formula & case & theory & remark & result \\
\hline
α-cristobalite SiO2(101) with 4.9 single silanols per nm² & etch step (*O)3TiF + HF(g) + H2O(g) → (*O)2TiF2···*OH + H2O(g) (HF adding across the Ti-O back bond, with H2O as the proton's relay; Ti in place of the reacting Si atom), 1.63 nm² cell & transition-state theory on HSE06-D3(BJ)//r²SCAN+rVV10 with a CCSD(T) cluster correction & r2SCAN+rVV10 missed its lab check on barriers; a lower adsorbed state, with the proton already passed, may exist; the products lie above the transition state & log10 of the rate constant of crossing the barrier in s⁻¹ (from the adsorbed state, 25 °C) 7.9; log10 of the rate constant of crossing the barrier in s⁻¹ (from the adsorbed state, 250 °C) 9.8; log10 of the rate constant of crossing the barrier in s⁻¹ (from the adsorbed state, 600 °C) 10.9 \\
otherwise bare Si(001)-(2×1) & reaction BCl* → B* + Cl* (decomposition of an adsorbed fragment; the group's Cl moves to a surface Si atom that is bonded to its site) bridging neighbouring atoms of two dimers in one row (Si and Si), surface cell area 2.36 nm² & transition-state theory on rev-vdW-DF2//r²SCAN+rVV10 & r2SCAN+rVV10 missed its lab check on barriers; a state with two lone dangling bonds may have a lower, spin-polarized form; the surface rearranged as it relaxed & log10 of the rate constant of crossing the barrier in s⁻¹ (400 °C) 4.8; log10 of the rate constant of crossing the barrier in s⁻¹ (600 °C) 6.6; log10 of the rate constant of crossing the barrier in s⁻¹ (800 °C) 7.8; log10 of the rate constant of crossing the barrier in s⁻¹ (1000 °C) 8.6 \\
otherwise H-terminated Si(001)-(2×1) & reaction SiHCl3(g) → SiHCl2* + Cl* (dissociative adsorption) at neighbouring atoms of two dimers in one row (bare Ge and bare Ge), surface cell area 2.36 nm² & transition-state theory on rev-vdW-DF2//r²SCAN+rVV10 & r2SCAN+rVV10 missed its lab check on barriers & log10 of the rate constant of crossing the barrier in s⁻¹ (from the adsorbed state, 800 °C) 11.2; log10 of the rate constant of crossing the barrier in s⁻¹ (from the adsorbed state, 1000 °C) 11.3 \\